formula; space group; system; functional; largest spin moment on one atom [μB]
CrAlF6; R-3; (11-20) surface, 7.4 Å film; LDA; 2.939